Computed values

a slab model of the monoclinic ZrO₂ (010) surface (P21/c, free-standing, 7 cation layers) (bare) was studied in r²SCAN+rVV10 (remark: not checked against measurements), where its effective coordination number in cation layer 1 (counted from the surface, mean of both faces) equals 5.2, its effective coordination number in cation layer 2 (counted from the surface, mean of both faces) equals 6.5, its effective coordination number in cation layer 3 (counted from the surface, mean of both faces) equals 6.6 and its effective coordination number in cation layer 4 (counted from the surface, mean of both faces) equals 6.8.